BaSrLa2N2Se2 (Pc) by r2SCAN => mean distance from Ba to its nearest neighbour 2.829 Å, mean distance from Sr to its nearest neighbour 2.701 Å